{"compound": "Ir2Pt", "space_group": "I4/mmm, tetragonal", "system": "193Ir Mössbauer spectrum", "method": "r2SCAN meta-GGA", "quadrupole splitting (Ir) [mm/s]": -0.22, "field gradient Vzz (Ir) [×10²¹ V/m²]": -1.40, "field gradient's asymmetry (Ir)": 0.00}